DFT results

1. amorphous Al15.5Ba10.8Zn10.8Si6O56.9: r2SCAN with HSE06's shift (remark: a learned potential made the glass) theoretical band gap energy by the Tauc method 4.16 eV, index of refraction at 633 nm 1.716
2. amorphous Hf28.7Ti3Si1.7O66.7: r2SCAN with HSE06's shift (remark: a learned potential made the glass) theoretical band gap energy by the Tauc method 4.49 eV, index of refraction at 633 nm 2.092
3. amorphous Zr26.1Si5.2Sr3.1O65.6: r2SCAN with HSE06's shift (remark: a learned potential made the glass) theoretical band gap energy by the Tauc method 5.22 eV, index of refraction at 633 nm 2.072
4. amorphous arsenic-selenium (33 at.% As and 67 at.% Se): r2SCAN with HSE06's shift (remark: a learned potential made the glass; this method failed a lab check: Tauc gap, between like materials) theoretical band gap energy by the Tauc method 1.63 eV
5. amorphous Ge32Se39Te29: r2SCAN with HSE06's shift (remark: a learned potential made the glass; this method failed a lab check: Tauc gap, between like materials) theoretical band gap energy by the Tauc method 0.904 eV
6. amorphous germanium-antimony-tellurium (42 at.% Ge, 20 at.% Sb and 38 at.% Te): r2SCAN with HSE06's shift (remark: a learned potential made the glass; this method failed a lab check: Tauc gap, between like materials) theoretical band gap energy by the Tauc method 0.264 eV
7. amorphous In21.8W6.9Zn5.1Sn2.5O63.6: r2SCAN with HSE06's shift (remark: a learned potential made the glass) theoretical band gap energy by the Tauc method 3.19 eV, index of refraction at 633 nm 2.092
8. amorphous Si68Y32 oxide: r2SCAN with HSE06's shift (remark: a learned potential made the glass) theoretical band gap energy by the Tauc method 6.55 eV, index of refraction at 633 nm 1.659